## vapor-phase conversion of MoO2F2 and TiCl4 into MoO2ClF and TiCl3F by exchange of ligands
PBE0-D3(BJ) on a saddle from the learned potential OrbMol-v2 results
remark: not checked against measurements; DFT didn't confirm this saddle
transition-state electronic energy relative to the separated reactants (singlet path, step 1 of 2): -12.1 kJ/mol

## the gas-phase reaction Si(CH3)2(N(CH3)2)2 + Si(OH)3(Si(OH)3) → Si(CH3)2(N(CH3)2)(Si(OH)3) + Si(OH)3(N(CH3)2), second reactant: a molecular model of an oxygen vacancy, which is an Si-Si bond; surface modeled: silica
ωB97M-V on a saddle from the learned potential OrbMol-v2 results
remark: not checked against measurements; DFT didn't confirm this saddle
transition-state electronic energy relative to the separated reactants (singlet path): 111.4 kJ/mol

## vapor-phase oxidative addition (OA) step RuH2(PF3)3 + SiH4 → RuH3(SiH3)(PF3)3
PBE0-D3(BJ) on a saddle from the learned potential OrbMol-v2 results
remark: not checked against measurements; DFT didn't confirm this saddle
transition-state electronic energy relative to the separated reactants (singlet path, step 2 of 2): -111.6 kJ/mol

## gas-phase abstraction MoCp2Cl2 + SiH3 → MoCp2Cl + SiH3Cl
PW6B95-D3(BJ) on a saddle from the learned potential OrbMol-v2 results
remark: not checked against measurements; DFT didn't confirm this saddle
transition-state electronic energy relative to the separated reactants (doublet path): 5.8 kJ/mol

## vapor-phase oxidative addition (OA) step NiCl2 + HBr → NiHBrCl2
PBE0-D3(BJ) on a saddle from the learned potential OrbMol-v2 results
remark: not checked against measurements; DFT didn't confirm this saddle
transition-state electronic energy relative to the separated reactants (triplet path): 216.0 kJ/mol

## vapor-phase conversion of MoH(O)2Cl and AlH3 into MoH2(O)2 and AlH2Cl by exchange of ligands
r2SCAN-D4 on a saddle from the learned potential OrbMol-v2 results
remark: not checked against measurements; DFT didn't confirm this saddle
transition-state electronic energy relative to the separated reactants (singlet path, step 2 of 2): -123.0 kJ/mol

## the gas-phase silylation Ti(CH3)Cl3 + Si2Cl6 → Ti(SiCl3)Cl3 + SiCl3CH3
ωB97M-V on a saddle from the learned potential OrbMol-v2 results
remark: not checked against measurements; DFT didn't confirm this saddle
transition-state electronic energy relative to the separated reactants (singlet path): 198.7 kJ/mol

## gas-phase oxidative addition TaHCp2 + SiH4 → TaH2(SiH3)Cp2
PW6B95-D3(BJ) on a saddle from the learned potential OrbMol-v2 results
remark: not checked against measurements; DFT didn't confirm this saddle; strong spin-orbit coupling is left out
transition-state electronic energy relative to the separated reactants (triplet path, step 2 of 2): 72.4 kJ/mol